Calculated properties

| crystal | symmetry | case | method | remark | result | lab value |
|---|---|---|---|---|---|---|
| orthorhombic magnesium tin nitride(100) surface | - | 5.9 Å film | HSE06 | - | γ_surf 1.6 J/m^2 | - |
| NaLi2CrO4 | I-42m | neutral Li-on-Cr antisite, 32-atom cell | r2SCAN0 | doubtful | theoretical widest DOS gap near the Fermi level E_F 1.892 eV | - |
| Ir3PtSi4Y2 | C222 | tin on the silicon site (Sn(Si)) (site 3 of 3), 1 in 12 | r2SCAN+SOC | - | near-Fermi-level density of states (DOS, window half-width ≈ 0.4 eV) 0.421 states/eV per atom | - |
| Ag8Ge | I4/mmm | (100) surface, 17.2 Å film | BEEF-vdW | - | workfunction 4.3 eV | - |
| CaGaZn3(100) surface | I4mm | 8.3 Å film | r2SCAN+rVV10 | - | near-Fermi-level density of states (DOS, window half-width ≈ 0.2 eV) 0.374 states/eV per atom | - |
| In2Sn2Sr3 | Immm | zinc on the tin site (Zn(Sn)), 1 in 10 | HISS | - | near-Fermi-level density of states (DOS, window half-width ≈ 0.4 eV) 0.270 states/eV per atom | - |
| hexagonal GeMn3 | - | beryllium on the germanium site (Be(Ge)), 1 in 6 | HSE12s | - | near-Fermi-level density of states (DOS, window half-width ≈ 0.4 eV) 0.477 states/eV per atom; spin polarization ratio near the Fermi energy -53.77 %; total spin moment m_s of the cell 74.17 Bohr magnetons; highest spin moment of any atom 4.228 Bohr magnetons | - |
| rhodium diantimonide (RhSb2) | P21/c | (001) slab, 9.0 Å film | PET-OMat-S+D3(BJ) (machine-learned potential) | - | γ_surf 1.2 J/m^2 | - |
| Ga3Sb3Sc10 | P-62m | neutral antisite scandium on the gallium sublattice (Sc(Ga)), 32-atom cell | r2SCAN+SOC | - | near-Fermi-level density of states (DOS, window half-width ≈ 0.4 eV) 0.809 states/eV per atom | - |
| Rh2ScSn | P4/mmm | - | HSE06 | - | stiffness matrix element C33 223.0 GPa; stiffness matrix element C44 59.08 GPa; ν (Hill average) 0.341; polycrystalline longitudinal sound velocity 5.180 km/s; transverse wave speed c_T in a polycrystalline solid 2.543 km/s; θ_D from the mean sound velocity 334.9 K | - |
| Br6Ca2Hg | C2/m | neutral missing bromine atom (v(Br)) (next to 1 Ca and 2 Hg), 27-atom cell, from the pure elements | HSE06+D3(BJ) | doubtful: it includes the strain energy of another functional's geometry | energy of formation 3.1 eV | - |
| AgRh2Sn4(10-11) surface | R-3m | 7.3 Å film | r2SCAN | - | workfunction 4.4 eV | - |
| orthorhombic FeLuO3(001) surface | - | 10.1 Å film | optPBE-vdW | - | theoretical band gap 0.0 eV | bulk FeLuO3 (orthorhombic perovskite, Pnma): optical gap 2.06 eV (powder, UV-visible absorbance) |
| AlGa4N2P3(11-20) surface | R3m | 3.6 Å film | SCAN+rVV10 | doubtful: it includes the strain energy of another functional's geometry | γ_surf 0.6 J/m^2 | - |
| InSnSr2(110) surface | Fm-3m | 5.6 Å film | mBEEF | doubtful | near-Fermi-level density of states (DOS, window half-width ≈ 0.2 eV) 0.695 states/eV per atom | - |
| BiCa2CdSb | Cmc21 | - | r2SCAN | - | lowest optical-branch frequency at the BZ center (negative for an imaginary mode) 41.64 1/cm | - |